Computed values

- ScRhAu2 in P4/mmm, +3% uniaxial strain along [110]: mBEEF cell volume per atom 16.4 Å³ per atom
- ScRu₃C in Pm3̄m: optB86b-vdW (remark: without LO-TO splitting) ω_max(Γ) 551 cm-1